Calculated properties

YZnRhGe2(100) slab (I-4m2, No. 119), 6.0 Å thick film by rMS-RPBEl => work function 4.06 eV